Computed values

Within optB88-vdW//r²SCAN+rVV10, the reaction SiH2(NEt2)2 → SiH(NEt2)2* + H* (SiH2(NEt2)2 = bis(diethylamino)silane) at a full inhibitor layer of (dimethylamino)trimethylsilane (bound by SiMe3(NMe2) → SiC5H14N* + ½ H2; 2.0 per nm²) on bare Mo(110) (1.54 nm² cell) (remark: not checked against measurements; the inhibitors move aside, over an unknown barrier; the top may be a constrained point on the way into the layer) is found to have a ΔETS (vs. separated reactants) of -0.11 eV.

Within DFT-r2SCAN, a Zn atom (bonded to 3 O at 1.83 to 1.92 Å) in amorphous InGaZnO_x (In/Ga/Zn molar ratio 2/1/1) (defect-free quenched configuration #1) (remark: such values missed their lab check; a learned potential made the glass) is found to have a ⁶⁷Zn quadrupolar coupling constant C_Q of 57.3 MHz and an electric field gradient asymmetry parameter of 0.42.

The reaction O-[C4H12NSi]* + HfCp2Me2 → O-Hf(C5H5)2Me* + [C4H12NSi]Me (HfCp2Me2 = bis(cyclopentadienyl)dimethylhafnium) at a full inhibitor layer of bis(dimethylamino)dimethylsilane (bound by SiMe2(NMe2)2 + H* → SiC4H12N* + C2H7N; 2.1 per nm²), less one molecule per cell, on amorphous SiO₂ with 4.1×10¹⁴ OH/cm² (simulation cell cross-section 1.45 nm²) was studied in ωB97M-V//r²SCAN+rVV10 (remark: not checked against measurements; a higher saddle may lie on the way; from a constrained structure, not a true saddle; one patch of a glass that a learned potential made; the reference layer relaxed to a lower form; the slab has a lower form), where its ΔETS (vs. separated reactants) equals 2.07 eV and its energy barrier with respect to the adsorbed state equals 3.03 eV.

Within B3LYP-D4/C-PCM, the first transition state in the aqueous cleavage of the Si-N bond of Si(SiH3)(NH2)2-NHSiH3 (a cluster model of silicon-rich nitride) by OH⁻ (3 further explicit waters, etchant at 1 mol/L, associative path; at this point: Si-O forms) is found to have a Si–N_LG distance (LG: leaving group) of 1.735 Å, an imaginary frequency magnitude of 110 cm^-1, an internuclear distance of the nascent Si–O bond of 2.433 Å and a ∠(incoming group···central atom–leaving group) of 79 degrees.

the gas-phase reaction Ru(CO)4(NCMe) → Ru(CO)3(NCMe) + CO (NCMe: acetonitrile) was studied in a collision-limit estimate on PBE0-D3(BJ) (remark: not checked against measurements), where its upper bound on log10(k∞/s⁻¹) at 200 °C equals 5.2, its upper bound on log10(k∞/s⁻¹) at 300 °C equals 7.5 and its upper bound on log10(k∞/s⁻¹) at 400 °C equals 9.2.

the reaction CH3OH* → CH3O* + H* on Al-terminated Al3Ti(110) was studied in harmonic transition-state theory on rev-vdW-DF2 (remark: this method missed its lab check on barriers), where its log10(kf/s⁻¹) at 200 °C equals 9.0, its log10(kf/s⁻¹) at 300 °C equals 9.7, its log10(kf/s⁻¹) at 400 °C equals 10.2, its log10 of the reverse reaction rate per site in s⁻¹ at unit coverages and 300 °C equals 1.4 and its log10 of the reaction probability per gas-surface collision at 300 °C equals -0.8.

H atom transfer from adsorbed CH₃CHCH₃ to the Si-terminated (112) surface of tetragonal WSi₂, leaving CH₃CCH₃* was studied in r²SCAN+rVV10//rev-vdW-DF2 (remark: not checked against measurements), where its energy of reaction with all species adsorbed separately equals 0.53 eV.

An O atom (of a hydroxyl; neighbours In at 2.19 Å (which has 5 O), In at 2.24 Å (7 O), In at 2.28 Å (6 O); H at 1.004 Å; 1.0 Å from the defect) at interstitial H (charge -1; as a hydroxyl; nearest metals In at 2.4 Å, In at 2.5 Å, In at 2.6 Å, In at 2.8 Å and In at 3.1 Å) in amorphous In₂O₃ (a-In₂O₃) was studied in LAK ΔSCF on r²SCAN geometries (remark: a learned potential made the glass; the structure isn't a minimum in HSE06; metals trap two of the electrons, and in HSE06 such forms are almost never as stable as charge +1; includes a lasting rearrangement of the glass; without the cell's charged background, about 0.2 eV higher per unit of positive charge), where its O 1s core-level shift (CLS) from the mean O binding energy in the pristine film equals 1.37 eV.

Within r²SCAN+rVV10//rev-vdW-DF2, CH₃CH₂CH₂CH₂(ads) on TiN(100) with N/Ti termination (remark: the same calculation in rev-vdW-DF2 missed its lab check) is found to have a formation energy (reference species: CH₄(g), H₂(g)) of 2.42 eV.

the F_O defect in a-In-Ga-Zn-O with a cation ratio of In:Ga:Zn = 4:1:1 (on a host O site, original nearest neighbours Ga (1.85 Å), Ga (1.87 Å) and In (2.13 Å)) was studied in DFT-r2SCAN (remark: a learned potential made the glass; not checked against measurements; one site in one model; in a larger cell the conduction band may take its electrons; includes a lasting rearrangement of the glass), where its (-/+) transition level below the conduction band equals -1.84 eV.

Within HSE06 on r²SCAN geometries, an extra Li atom in amorphous Zr2Al2O7 (charge 0, mean over cells) (remark: not checked against measurements; a learned potential made the glass; a lower path may be missing; charge or spin leaves the guest in some cells) is found to have an Em (10 Å, from lowest-energy site) of 1.87 eV.

An O atom (neighbours Zn at 1.92 Å (which has 4 O), Zn at 1.98 Å (4 O), In at 2.18 Å (6 O), In at 2.20 Å (6 O)) in amorphous In-Zn oxide (In:Zn = 1:5) (defect-free, quenched sample 1) was studied in LAK ΔSCF on r²SCAN geometries (remark: not checked against measurements; a learned potential made the glass), where its O 1s core-level shift (CLS) from the mean O binding energy in the pristine film equals -0.23 eV.

An O atom (bonded to 1 In, 1 Ga and 2 Zn at 1.87 to 2.16 Å) in amorphous InGaZnO_x (In/Ga/Zn molar ratio 2/1/2) (defect-free quenched configuration #2) was studied in HSE06 on r²SCAN geometries (remark: such values missed their lab check; a learned potential made the glass; the sign means little, as η is near 1), where its C_Q (e²qQ/h) of ¹⁷O equals 2.66 MHz.

Within DFT-HSE06, a Si dangling bond bonded to two O atoms and one Si atom near the interface between SiO₂ and Si(110) (1.4 Å into the amorphous SiO2 from interface 1, total charge 0, reaction: Si-H → H in one of that atom's back bonds) (remark: one path at one site in one model; the bonds that change differ from those named; this method missed its lab check) is found to have an energy difference between final and initial states, E_f − Ei of 1.78 eV.

an isolated pair of neutral Ne and Cl atoms (lowest electronic state found, relative to the separate atoms) was studied in scalar-relativistic CCSD(T) (remark: not checked against measurements), where its interatomic potential at 0.125 Å equals 8775.3 eV, its interatomic potential at 0.15 Å equals 6471.8 eV, its interatomic potential at 0.2 Å equals 3814.8 eV, its interatomic potential at 0.25 Å equals 2399.7 eV, its interatomic potential at 0.3 Å equals 1595.1 eV and its interatomic potential at 0.4 Å equals 819.8 eV.

(Nd, H) co-doped anatase TiO₂ (1 Nd_Ti + 1 H_i in 8 f.u.) (lowest-energy config. found, stress σ = 0, s.g. P1, ideal anatase axes a ≤ b) was studied in PBEsol on r²SCAN+rVV10 geometries (remark: not checked against measurements), where its average BEC of O along a equals -3.03 e, its mean Born effective charge Z*bb of O equals -2.80 e, its average c-axis Born charge of oxygen equals -2.66 e, its average BEC of H along a equals 0.95 e, its mean Born effective charge Z*bb of H equals 0.30 e and its average c-axis Born charge of hydrogen equals 0.37 e.

interstitial O near the interface of amorphous Al2O3 on bixbyite In2O3(001) (1.9 Å into the amorphous Al2O3 from interface 2, bonded to 2 Al + 1 In at charge +2, bonded to 4 Al at charge -2) was studied in DFT-HSE06 (remark: one site in one model; the defect moves or rebonds away from this site; its depth differs with its charge; this method missed its lab check), where its isotropic 17O hyperfine parameter at the most spin-polarized atom in charge state -1 equals -47.2 MHz.

The point defect V_As in cubic BAs (F4̄3m) (ground-state configuration in each charge state) was studied in DFT-r2SCAN (remark: the same atoms are lower as another defect; not checked against measurements), where its relaxation volume in charge state 0 equals -2.0 Å3, its biaxial strain coefficient of the defect formation energy ((001) plane, tensile positive), lowest value over all orientations, charge state 0 equals 9 meV/%, its largest (most positive or least negative) strain derivative of the formation energy among defect orientations, (001) biaxial tension, q = 0 equals 37 meV/%, its lowest slope of formation energy vs. tensile strain among defect orientations, uniaxial stress along [110], charge 0 equals -29 meV/% and its dE_f/dε for uniaxial stress ∥ [110] (ε > 0 in tension, q = 0, max. over orientations) equals 37 meV/%.

Within HSE06 on r²SCAN geometries, a Zn atom (bonded to 5 O; 2.27 Å from the defect) at interstitial H (charge +1; as a hydroxyl; nearest metals Zn at 2.3 Å, In at 2.7 Å, In at 2.7 Å, In at 2.8 Å and Zn at 3.0 Å) in non-crystalline InGaZnO₄ formed by cooling at 3 kelvin per picosecond (remark: such values missed their lab check; a learned potential made the glass) is found to have a ⁶⁷Zn quadrupolar coupling constant C_Q of -20.2 MHz.

Within r²SCAN+rVV10, SiBr₄ on a Si(100)-(2×1) slab whose dimer atoms each carry one Cl (intact molecule, surface coverage 0.85 nm^-2) is found to have a shortest nonbonded Br···Cl distance between adsorbate Br and surface Cl of 3.64 Å and a largest change in Br-Si bond length on adsorption of 0.005 Å.

Within DFT-r2SCAN, La on Zr's site next to interstitial H in monoclinic ZrO2 (P21/c) (charge -2, C1 symmetry, local vibrational mode: the 2nd highest of 3) is found to have a deuterium isotopic shift Δν in the harmonic approximation (D substituted for the defect H) of -334.0 cm^-1 and a harmonic frequency ratio r = ω(H)/ω(D) for deuterium substitution of the defect's hydrogen of 1.381.

Within r²SCAN+rVV10, AlN in the B4 (wurtzite) structure (under no external stress) is found to have an average Born effective charge of Al perpendicular to the c axis of 2.53 e, a mean Z*∥(Al), parallel to c of 2.68 e, an average Born effective charge of N perpendicular to the c axis of -2.53 e and a mean Z*∥(N), parallel to c of -2.68 e.

Within DFT-r2SCAN, a metal with a share of the trapped electrons at an O vacancy holding one H (charge -1; with two electrons trapped on metals) in amorphous InGaZnO_x (In/Ga/Zn molar ratio 2/3/1) (remark: such values missed their lab check, which had only other elements; a learned potential made the glass; most sites may ionize in a larger cell; some sites include a lasting rearrangement of the glass; most sites are probably less stable than at charge +1) is found to have a mean magnitude of the ¹¹⁵In quadrupolar coupling constant C_Q over 5 sites where that atom is In of 215 MHz, a ¹¹⁵In nuclear quadrupole coupling constant C_Q (absolute value, minimum over 5 indium sites) of 95 MHz, a max abs(C_Q) for ¹¹⁵In over 5 sites where that atom is In of 344 MHz and a spread (1 s.d.) in the absolute value of the nuclear quadrupole coupling constant C_Q of ¹¹⁵In among 5 sites where the atom is indium of 91 MHz.

one Fe atom on a free-standing 1H-TaS₂ sheet with an isolated Ta vacancy (adatom binding site, substrate supercell of 47 atoms) was studied in rev-vdW-DF2, where its work function Φ from the vacuum level on the atom's side equals 6.07 eV.